Calculated properties

At the r2SCAN meta-GGA level, the Si(001)–BaGe interface shows an interfacial energy of 0.295 J/m^2.